{"formula": "additional ruthenium atom in the amorphous La2Hf2O7 matrix", "case": "charge state 0, averaged over the lowest-energy site in each cell", "xc": "r²SCAN", "remark": "this method missed its lab check; a learned potential made the glass", "distance from Ru to its nearest neighbor [Å]": 2.11}